First-principles data

a single Ni adatom at a close-packed step of Ir(100) by transition-state theory on r²SCAN+rVV10 (remark: this method missed its lab check on barriers; functionals disagree on its spin) → hop-over (roll-over) step-descent rate per path at 25 °C 6.6e-08 s⁻¹, hop-over (roll-over) step-descent rate per path at 100 °C 0.00063 s⁻¹, hop-over (roll-over) step-descent rate per path at 250 °C 22 s⁻¹, hop-over (roll-over) step-descent rate per path at 400 °C 7200 s⁻¹